First-principles data

We ran PBEsol at r2SCAN's lattice on arsenic at the silicon position adjacent to hydrogen at an interstitial site in 4H-SiC (P63mc) (4H polytype, charge 0, Cs symmetry, local vibrational mode: the 3rd highest of 3) and found that its harmonic wavenumber is 1398 cm-1.